Simulation summary

Crystal & Space group & Theory & max. polar LO freq. [1/cm] \\
\hline
monoclinic CeTaO4 & P21/c & r2SCAN+U and HSE06 & 844 \\